At the r2SCAN molecular dynamics level, one impact of a neutral 35 eV Ar atom on amorphous SiO2 with 4.1 Si-CH3 per nm² (incident along the normal, on a line that passes 0.98 Å from H 1.2 Å above the top and 1.54 Å from H 1.4 Å above the top, slab at 0 K) (remark: the total energy wasn't well conserved; one trajectory, not a mean; a learned potential made the glass) shows a greatest recoil energy of any of the slab's O atoms of 1.84 eV, a greatest recoil energy of any of the slab's Si atoms of 1.72 eV, a greatest recoil energy of any of the slab's C atoms of 5.20 eV and a greatest recoil energy of any of the slab's H atoms of 1.14 eV.